DFT results

| crystal | symmetry | system | theory | remark | result |
|---|---|---|---|---|---|
| an O vacancy near the interface of HfO2/SiO2 on Si(001) | - | 4.6 Å into the amorphous HfO2 from interface 3, the second interface of SiO2 with HfO2, at a site bonded to 3 Hf, Fermi level at the VBM of Si, against O2 molecules | r2SCAN | one site in one model; includes a wider rearrangement of the stack; not converged with the cell's size; a lower structure may be missing; not checked against measurements | formation energy (charge +2) 5.65 eV |
| a-In–Ga–Zn–O with cation ratio In:Ga:Zn = 2:1:1 | - | O atom (bonded to 1 In, 1 Ga and 1 Zn; 2.55 Å from the defect) at an O vacancy holding one H (charge -1; as H on metal; the missing O was bonded to 1 In and 2 Ga; nearest metals Ga at 1.9 Å, Ga at 2.0 Å, In at 2.3 Å, In at 3.0 Å and Zn at 3.5 Å) | r2SCAN | not checked against measurements; a learned potential made the glass; it may ionize in a larger cell; metals trap two of the electrons, and in HSE06 such forms are almost never as stable as charge +1; without the cell's charged background, about 0.2 eV higher per unit of positive charge; with the core hole its sign may differ | initial-state O 1s binding-energy shift (relative to its element's mean in the defect-free film) 0.10 eV; initial-state O 1s binding-energy shift (relative to the same atom without the defect) 0.17 eV |
| intergranular diffusion of O along the Σ13 (431)[-111] symmetric tilt grain boundary of bcc Mo | - | - | PBEsol | the same calculation in r2SCAN missed its lab check; the path in the bulk is nearly flat, and its top is unsure | activation energy in the easiest direction minus the bulk's 0.74 eV |
| single rhenium adatom on suspended monolayer SnS₂ (1T polytype) without defects | - | - | RPBE on r²SCAN+rVV10 geometries | not checked against measurements; a lower state that displaces an atom of the sheet isn't counted | barrier to pass through the sheet from its deepest site 2.20 eV |
| F-covered HfN(100) at a coverage of 2.5 F atoms/nm², starting from the clean surface | - | surface unit cell of 0.81 nm² | r²SCAN+rVV10 | - | mean Bader charge (added F bonded to 1 Hf) -0.75 e; mean F-Hf bond length (added F bonded to 1 Hf) 1.936 Å |
| Hf₀.₅Zr₀.₅O₂ in the tetragonal P42/nmc structure with Tm replacing 12.5% of the cations, charge-balanced by vacancies on 3.12% of the O sites | - | cell and ions relaxed to zero stress, single Hf₁₄Zr₁₄Tm₄O₆₂ SQS cell | PBEsol | not checked against measurements; 4f levels left out | computed band gap (counting any defect levels) 3.91 eV |
| amorphous Ga-Zn oxide (Ga:Zn = 1:2) | - | O atom (neighbours Ga at 1.94 Å (which has 4 O), Zn at 1.99 Å (4 O), Zn at 2.04 Å (3 O), Ga at 2.10 Å (5 O); 2.61 Å from the defect) at interstitial H (charge -1; as H on metal; nearest metals Zn at 1.6 Å, Zn at 1.7 Å, Ga at 2.5 Å, Zn at 2.9 Å and Zn at 2.9 Å) | r2SCAN | such values missed their lab check; a learned potential made the glass; usually not the lowest form at this charge; includes a lasting rearrangement of the glass | quadrupole coupling C_Q of ¹⁷O -2.38 MHz; field-gradient asymmetry η 0.24 |
| single Zr atom on suspended single-layer 1H-MoTe₂ with one V_Te in the top face | - | at the site where it settles coming from above | r²SCAN+rVV10 | this method missed its lab check | height above the sheet's mid-plane 1.96 Å |
| HfAl₃ | No. 139 | suspended 0.81 nm diameter [100]-oriented nanowire, D0₂₂ phase, 12 atoms per 1D unit cell, Al₉Hf₃ | r2SCAN | - | share of the bulk's bonds lost in the ideal cut (bonds of up to 3.33 Å) 36 %; share of undercoordinated atoms in the ideal cut 100 % |
| fluorinated monoclinic ZrO₂(-111) surface at a F coverage of 18.0 nm⁻² | - | reaction Zr(hfac)* + 3 F* → Zr vacancy + ZrF3(hfac)(g) at a top Zr atom (originally bonded to 6 F; already out on the surface, 6.4 Å from its lattice site), reconstructed surface, 1.33 nm² cell | rev-vdW-DF2//r²SCAN+rVV10 | not checked against measurements; the surface has many rebuilt forms, and lower ones may exist; the surface is metastable, as it has a lower form | desorption energy of the etch product 2.25 eV |
| SnSSe/HfSe₂ heterobilayer (top/bottom) in AbC/AcB stacking, upper layer Se-Sn-S bottom to top | - | atomic planes listed from the bottom, A/B/C for anions, layers strained to share one in-plane unit cell | LDA | not checked against measurements | interlayer spacing between the facing atomic planes 2.875 Å; electrostatic potential step (vacuum above minus below) -222.0 mV; interlayer shear mode of rigid layers 17.2 cm-1; interlayer breathing mode of rigid layers 32.2 cm-1 |
| alpha-Al₂O₃ | - | complex of a Si-for-Al substitution and a Ca-for-Al substitution (Si_{Al}–Ca_{Al}), charge +1, spin 1/2, about C1 symmetry, nucleus: Al with 6 O at 1.85 to 1.99 Å, 1.87 Å from the atom with the most spin | DD-PBE0 on HSE06 geometries | the isotropic part lacks core polarization | isotropic ²⁷Al hyperfine coupling a -12.5 MHz; axial ²⁷Al hyperfine coupling b (A∥ = a + 2b) 0.76 MHz |